Calculated properties

r²SCAN on HSE06 geometries predicts that a Sr_Zr center in baddeleyite (ZrO2) (charge -1, spin 1/2, about C1 symmetry, nucleus: O with 1 O at 2.09 Å and 4 Zr at 2.20 to 2.44 Å, 2.09 Å from the atom with the most spin) (remark: this charge is never the stable one) has a ¹⁷O quadrupole coupling constant of -6.24 MHz and a N↑ − N↓ in the atom's Voronoi cell of 0.408 electrons.

r²SCAN ΔSCF predicts that a Bi_B center in cubic BAs [F-43m] (charge +2, atom: Bi with 4 As at 2.51 Å, part of the defect) (remark: such values missed their lab check, which had only other elements; one k-point can split like atoms by about 0.3 eV; the frozen core may make Bi's shifts too large) has a ΔE_B(Bi 4f) relative to Bi_B (q = 0) of 1.89 eV, an initial-state term of ΔE_B(Bi 4f) (reference: Bi on the B site, defect charge 0) of 1.79 eV and a core-hole screening contribution to the Bi 4f binding-energy shift with respect to substitutional Bi_B with charge 0 of 0.10 eV.

DFT-HSE06 gives 4% biaxially tensile-strained free-standing ML 2H-MoS2 containing one Ti_Mo defect a maximum stable defect charge q_max of 0.00 e and a most negative stable charge state of -1 e.

B3LYP-D4/C-PCM gives the third saddle point along the aqueous acidic hydrolysis path of the Si-O bond of Si(OSiH3)2F-OSiH3 (cluster model for SiO2) with H3O⁺ (3 further explicit waters, etchant at 1 mol/L, associative path; at this point: Si-O breaks) a d(Si–O) for the bond to the leaving group of 2.268 angstrom and a magnitude of the imaginary wavenumber of 117 cm^-1.